Simulation summary

| Crystal | Theory | Remark | Diffusion barrier of interstitial C along [1-10] [eV] | Diffusion barrier of interstitial C along [11-3] [eV] |
|---|---|---|---|---|
| boundary diffusion of C in fcc Cu along the Σ11 (332)[1-10] symmetric tilt boundary | DFT-PBEsol | the same calculation in r2SCAN missed its lab check | 0.78 | 1.80 |